Relaxed structures from a DFT study of the aqueous cleavage of the Si-N bond of Si(OH)3-NHSiH3 (a cluster model of silicon nitride) by H3PO4; 4 further explicit waters

They can include metastable forms and fragments. Learned potentials proposed many of the starting structures.

The reactants' complex (18 H, 1 N, 11 O, 1 P and 2 Si atoms, singlet), relaxed in B3LYP-D4 in a continuum of water:
33
pbc="F F F"
O -1.809 -2.774 -1.97
Si -1.366 -1.868 -0.7
O -2.571 -0.934 -0.175
O -0.637 -2.748 0.445
N -0.088 -0.8 -1.423
Si 0.753 -1.276 -2.969
O 1.836 -0.3 0.465
P 1.446 -0.253 1.92
O 1.193 1.24 2.399
O 2.763 -0.644 2.742
O 0.286 -1.136 2.316
O -2.192 0.088 2.214
O -0.943 2.396 1.339
O -0.537 1.99 -1.31
O 2.143 1.978 -1.002
H -2.56 -3.384 -1.92
H -2.498 -0.53 0.748
H -0.255 -2.235 1.219
H -0.458 0.176 -1.528
H 1.237 -2.656 -2.78
H 1.864 -0.319 -3.128
H -0.232 -1.161 -4.059
H 0.667 -0.664 -0.684
H 0.391 1.694 1.996
H 2.623 -0.748 3.699
H -1.34 -0.369 2.41
H -1.903 0.999 1.983
H -1.092 3.328 1.559
H -0.879 2.345 0.35
H 0.449 2.121 -1.297
H -0.881 2.57 -2.006
H 2.471 2.694 -0.437
H 2.118 1.18 -0.417

The products' complex (18 H, 1 N, 11 O, 1 P and 2 Si atoms, singlet), relaxed in B3LYP-D4 in a continuum of water:
33
pbc="F F F"
O -1.695 -0.929 -1.087
Si -2.219 -0.42 0.37
O -1.706 -1.407 1.549
O -3.848 -0.43 0.492
N 1.22 -1.119 -1.04
Si 2.358 -2.365 -0.37
O -1.685 1.125 0.615
P -0.34 1.986 0.414
O 0.84 1.054 0.6
O -0.421 2.732 -0.881
O -0.415 3.031 1.603
O -1.05 0.924 -2.861
O 0.533 -0.506 2.746
O 1.482 -0.046 -3.676
O -0.271 1.841 3.96
H -1.513 -0.245 -1.803
H -0.868 -1.179 2.032
H 1.16 -0.252 -0.436
H 0.238 -1.445 -1.105
H 2.369 -3.485 -1.331
H 1.813 -2.755 0.943
H 3.67 -1.701 -0.264
H -0.373 2.612 2.52
H 1.466 -0.792 -2.001
H 2.165 0.617 -3.868
H -0.188 0.62 -3.22
H -0.815 1.652 -2.233
H 1.275 -1.083 2.981
H 0.824 0.036 1.964
H 1.505 -0.657 -4.429
H -4.374 -0.078 -0.242
H -1.147 1.73 4.362
H 0.009 0.934 3.694

An intermediate (18 H, 1 N, 11 O, 1 P and 2 Si atoms, singlet), relaxed in B3LYP-D4 in a continuum of water:
33
pbc="F F F"
O 2.616 1.628 -1.033
Si 1.206 0.933 -0.502
O -0.191 1.854 -0.468
O 1.242 -0.539 0.287
N 1.613 1.721 1.268
Si 2.899 0.923 2.259
O 0.848 0.242 -2.094
P 0.066 -0.913 -2.778
O -1.44 -0.469 -2.929
O 0.11 -2.132 -1.774
O 0.629 -1.259 -4.103
O -0.75 -1.262 2.032
O -3.11 -0.273 -0.914
O -2.201 1.007 1.274
O -1.813 -2.577 -0.166
H -1.468 -2.259 0.701
H -0.716 1.814 -1.281
H 1.102 -1.314 -0.29
H 0.74 1.743 1.81
H 2.247 -0.133 3.055
H 3.935 0.389 1.357
H 3.47 1.962 3.144
H 2.832 1.439 -1.958
H -2.017 -0.346 -2.111
H -0.695 -2.309 -1.143
H -0.468 -1.585 2.901
H 0.071 -0.999 1.555
H -2.877 0.259 -0.103
H -4.02 -0.042 -1.155
H -1.476 1.436 0.769
H -1.761 0.236 1.697
H 1.841 2.711 1.114
H -2.465 -1.886 -0.422
